Calculated properties

r²SCAN predicts that ordered LaMg0.5Zn1.5Ge2 (space group P-4m2) has an absorption of a small sphere in water (400 to 700 nm) of 11 μm²/μm³ and an absorption of a small sphere in water (700 to 1350 nm) of 5.2 μm²/μm³.
r²SCAN predicts that Hf2Ni21B6 (space group Fm-3m) has an absorption of a small sphere in water (400 to 700 nm) of 16 μm²/μm³ and an absorption of a small sphere in water (700 to 1350 nm) of 5.4 μm²/μm³.
r²SCAN predicts that PdNi2Mg8 (space group C2/m) has an absorption of a small sphere in water (400 to 700 nm) of 15 μm²/μm³ and an absorption of a small sphere in water (700 to 1350 nm) of 5.1 μm²/μm³.
r²SCAN gives AlAg4Y5 (space group P4/mmm) an absorption of a small sphere in water (400 to 700 nm) of 26 μm²/μm³ and an absorption of a small sphere in water (700 to 1350 nm) of 7.8 μm²/μm³.
r²SCAN gives Pt4Pd4Co (space group I4/mmm) an absorption of a small sphere in water (400 to 700 nm) of 13 μm²/μm³ and an absorption of a small sphere in water (700 to 1350 nm) of 2.9 μm²/μm³.
r²SCAN gives Al4CuNi3 (space group P4/mmm) an absorption of a small sphere in water (400 to 700 nm) of 18 μm²/μm³ and an absorption of a small sphere in water (700 to 1350 nm) of 9.1 μm²/μm³.
r²SCAN predicts that Rh2BiO5 (space group Pnma) has an absorption of a small sphere in water (400 to 700 nm) of 8.7 μm²/μm³ and an absorption of a small sphere in water (700 to 1350 nm) of 8.6 μm²/μm³.
r²SCAN gives Sn4AuPd2 (space group C2/m) an absorption of a small sphere in water (400 to 700 nm) of 14 μm²/μm³ and an absorption of a small sphere in water (700 to 1350 nm) of 3.4 μm²/μm³.
r²SCAN gives CoFeHfSc (space group F-43m) an absorption of a small sphere in water (400 to 700 nm) of 12 μm²/μm³ and an absorption of a small sphere in water (700 to 1350 nm) of 4.5 μm²/μm³.
r2SCAN+rVV10 gives RhSrBaP (space group Amm2) an absorption of a small sphere in water (400 to 700 nm) of 16 μm²/μm³ and an absorption of a small sphere in water (700 to 1350 nm) of 2.6 μm²/μm³.
r²SCAN gives Rh9Ir2Pd (space group P4/mmm) an absorption of a small sphere in water (400 to 700 nm) of 6.5 μm²/μm³ and an absorption of a small sphere in water (700 to 1350 nm) of 1.4 μm²/μm³.
r²SCAN predicts that CrMo2W (space group F-43m) has an absorption of a small sphere in water (400 to 700 nm) of 8.4 μm²/μm³ and an absorption of a small sphere in water (700 to 1350 nm) of 3.4 μm²/μm³.